{"compound": "Al3AsP2 (100) surface", "space_group": "Pmn21, No. 31", "system": "7.9 Å thick", "method": "DFT-PBE", "ionization energy [eV]": 5.6}